We ran RPBE on S-for-Si substitution at the Σ5 (310)[001] STGB of fluorite CoSi2 (areal solute density 1/0.89 nm⁻²) (remark: not checked against measurements) and found that its segregation energy from a substitutional site in bulk CoSi2 (negative if bound) (most stable site) is -1.25 eV.
We ran r2SCAN on a Zn atom (neighbours O at 2.02, 2.07, 2.10, 2.10, 2.22 and 2.36 Å; nearest metal Ga at 2.86 Å) in InGaZnO4 in the amorphous phase (melt-quench model no. 5, without defects) (remark: not checked against measurements; a learned potential made the glass) and found that its initial-state Zn 1s binding-energy shift (relative to its element's mean in the defect-free film) is -0.20 eV.
When the reaction Cu(CH3COO)* → Cu vacancy + Cu(CH3COO)(g) at a top Cu atom (originally bonded to 3 Cl) on CuCl(110) facet (1.60 nm² supercell) is calculated with ωB97M-V//r2SCAN+rVV10 (remark: not checked against measurements; the whole slab distorted, so it may not be the real surface), the desorption energy of the etch product is 3.12 eV.
We ran r2SCAN+rVV10//rev-vdW-DF2 on SiF adsorbed on Ni/Si-terminated NiSi(111) (supercell area of 1.16 nm²) (remark: not checked against measurements; the surface itself rearranges; at best metastable in rev-vdW-DF2) and found that its mean formation energy per adsorbate (11.2 per nm², against HF(g), SiH4(g) and H2(g)) is -1.43 eV.
We ran HSE06 ΔSCF on r2SCAN geometries on a defect pair of a P-on-Si substitution and a vacant Si site in quartz (silica) [P3_221] (charge -3, atom: P with 4 O at 1.46 to 1.60 Å, part of the defect) (remark: such values missed their lab check, which had only other elements; an unsure alignment) and found that its core-level P 2p binding-energy shift (relative to P on Si's site at charge +1) is -4.48 eV.
When an O atom (bonded to 3 Ga; 3.85 Å from the defect) at an O vacancy (charge +2; the missing O was bonded to 4 Ga; nearest metals Ga at 1.9 Å, Ga at 2.1 Å, Ga at 2.4 Å, Ga at 2.6 Å and Ga at 3.1 Å) in amorphous Ga2O3 is calculated with r2SCAN (remark: not checked against measurements; a learned potential made the glass; without the cell's charged background, about 0.2 eV higher per unit of positive charge; with the core hole its sign may differ), the initial-state O 1s binding-energy shift (relative to its element's mean in the defect-free film) is 0.54 eV and the initial-state O 1s binding-energy shift (relative to the same atom without the defect) is 0.53 eV.
When the BCl3 + clean bixbyite Y2O3(111) system (molecular adsorption, coverage 0.52 nm⁻²) is calculated with r2SCAN+rVV10 (remark: at best metastable, as a reacted form is lower in r2SCAN+rVV10), the shortest bond from adsorbate Cl to surface Y is 2.76 Å, the shortest bond from adsorbate B to surface O is 1.37 Å and the largest change in B-Cl bond length on adsorption is 0.293 Å.
When the aqueous-phase reaction between H3PO4 and SiH2(GeH3)2 forming P(O)(OH)2(OSiH2GeH3) and GeH4 (1 M undissociated species in pure water, implicit solvent only) is calculated with PBE0-D3(BJ)/SMD//B3LYP-D4 (remark: checked against only a few measurements), the Gibbs energy of reaction at 25 °C is -39.0 kJ/mol.
We ran RPBE + defect scattering theory on an Al-on-Sc antisite in ScAl [Pm-3m] (remark: not checked against measurements; may not be converged with the cell's size) and found that its residual resistivity in the dilute limit is 7.73 μΩ cm per at.%.
We ran rev-vdW-DF2 on substitutional Hf at a site 2.2 Å below the Ti(0001) surface (remark: this method missed its lab check on pure metals; magnetic, but relaxed without spin) and found that its substitution energy (Hf taken from solid Hf, Ti returned to solid Ti) is 0.20 eV.
When ZrO2 (zirconia) [P4_2/nmc] (tetragonal structure, in shear on (011) along [100], other stresses relaxed) is calculated with HSE06 on r2SCAN geometries (remark: on a coarse k-mesh that may miss the band edges), the band gap (at r2SCAN's highest stress) is 5.71 eV.
When the gas-phase dissociation PO(OMe) → PO + OCH3 is calculated with CCSD(T)//ωB97X-D3(BJ) (remark: not checked against measurements), the bond dissociation energy at 0 K is 4.32 eV.
We ran PBE0-D3(BJ)//ωB97X-D3(BJ) on the gas-phase reaction SiCl(CH3)3 + Si(O)(OSiH3)3 → SiCl(CH2)(CH3)2 + Si(OH)(OSiH3)3 (second reactant: a molecular model of a non-bridging oxygen, which is an Si-O radical; surface modeled: silica) (remark: not checked against measurements) and found that its reaction enthalpy at 298 K is -80.6 kJ/mol.
We ran HSE06-D3(BJ)//r2SCAN+rVV10 on the reaction SiH2Cl* + H* → SiH2* + HCl(g) (elimination from an adsorbed fragment; the group's Cl leaves with the other site's H) at two bonded surface atoms (Ge-SiH2Cl and Ge-H) on otherwise H-terminated Si(110) (1.25 nm² supercell) (remark: not checked against measurements; the path's product lies well above the lowest) and found that its reaction energy (to the separated products) is 2.88 eV.
When missing O atom near the interface of an Al2O3 film on GaN(0001) (2.7 Å into the amorphous Al2O3 from interface 1, the Ga face, (0001), of GaN against Al2O3, total charge 0, reaction: the O vacancy + H2 → 2 H on its cations) is calculated with RPBE (remark: one path at one site in one model; not checked against measurements), the energy of the transition state relative to the neutral site alone and H2 in the gas is 1.79 eV and the energy of the final state relative to the neutral site alone and H2 in the gas is -0.06 eV.
When interstitial Hf in c-silicon (charge 0, spin 1, about C3v symmetry, nucleus: Si with 4 Si at 2.32 to 2.49 Å and 1 Hf at 2.47 Å, 2.47 Å from the atom with the most spin) is calculated with r2SCAN on HSE06 geometries (remark: the ground state is unsure; sensitive to the k-mesh; the isotropic part lacks core polarization), the isotropic ²⁹Si hyperfine coupling a is 9.06 MHz and the axial ²⁹Si hyperfine coupling b (A∥ = a + 2b) is -0.37 MHz.
When interstitial Ar in α-Al2O3 [R-3c] is calculated with G₀W₀@r2SCAN + r2SCAN relaxation energies (remark: the carriers may be the host's own; a lower state may be missing; the guest may have taken a host atom's site; the host's gap may be too narrow; the carriers probably lie mostly on the host's atoms; not converged with the cell's size; not checked against measurements), the transition level above valence band (+2/0) is 3.19 eV.
When the Co + Tl system (two neutral atoms in free space) (lowest-energy state found, with respect to the isolated atoms) is calculated with scalar-relativistic r2SCAN (remark: not checked against measurements), the interaction energy (0.35 Å apart) is 7771.3 eV, the interaction energy (0.4 Å apart) is 5297.9 eV, the interaction energy (0.45 Å apart) is 3740.6 eV, the interaction energy (0.5 Å apart) is 2701.9 eV, the interaction energy (0.6 Å apart) is 1440.5 eV and the interaction energy (0.7 Å apart) is 797.9 eV.
We ran r2SCAN+rVV10//rev-vdW-DF2 on the reaction TiBr4* + SiCl3* → TiBr3* + SiBrCl3* on Si-terminated TiSi(210) (axes b < c < a) (remark: this method puts whole depositions too far uphill) and found that its reaction energy (each species adsorbed separately) is 1.30 eV.
When a surface Hf atom (bonded to 6 O, and to N of the adsorbate; 1.7 Å below the adsorbate-free surface's top heavy atom; one of 2 alike) beside the adsorbed product of the step O-H* + Hf(NEt2)4 → O-Hf(NEt2)3* + HNEt2 on hydroxylated monoclinic HfO2 (-111) facet with 2.3 terminal OH and 2.3 μ-OH groups per nm² (surface concentration Γ = 0.76 nm⁻²) is calculated with HSE06 ΔSCF on r2SCAN+rVV10 geometries (remark: its lab check passed, but had no case like this; the product may have lower forms; less sure for a transition metal in a compound), the core-level Hf 4f7/2 binding-energy shift (relative to the substrate's own line) is 0.05 eV.
When ion-pair production in the gas phase (e + TiF2(OH) → TiF2⁺ + OH⁻ + e) is calculated with PBE0-D3(BJ)//ωB97X-D3(BJ) (remark: not checked against measurements), the thermochemical threshold energy at 0 K is 11.37 eV.
We ran harmonic transition-state theory on optB88-vdW//rev-vdW-DF2 on N(CH3)3 loss from AlH2(N(CH3)3)* to give AlH2* + N(CH3)3* on RuAl(100) (Al-terminated) (remark: the same calculation in rev-vdW-DF2 missed its lab check on barriers; the barrier may be too low, as DFT didn't follow the whole path) and found that its log10 of the forward rate constant in s⁻¹ (200 °C) is 6.4, its log10 of the forward rate constant in s⁻¹ (300 °C) is 7.6, its log10 of the forward rate constant in s⁻¹ (400 °C) is 8.4 and its log10 of the backward rate constant in s⁻¹ (300 °C, per site at unit coverages) is 5.5.
We ran harmonic transition-state theory on RPBE//rev-vdW-DF2 on cyclo[CH(SiCl3)CHCHCHCH]* → cyclo[CH(SiCl2)CHCHCHCH]* + Cl* on Si-terminated tetragonal MoSi2(112) (remark: the surface itself rearranges) and found that its log10 of the backward rate constant in s⁻¹ (300 °C, per site at unit coverages) is -3.0.
We ran LDA on polar orthorhombic (Pca21) ZrO2 with In on 6.25% of the cation sites and compensating vacancies on 1.56% of the O sites (no applied stress, random alloy modelled by one Zr30In2O63 SQS, single-domain, axis convention: 1 the longest axis, 3 parallel to P on the fluorite-referenced branch) (remark: not checked against measurements) and found that its piezoelectric constant e33 is -1.48 C/m², its piezoelectric constant e31 is -0.98 C/m², its piezoelectric constant e32 is -1.45 C/m², its piezoelectric constant e15 is -0.07 C/m² and its piezoelectric constant e24 is 0.75 C/m².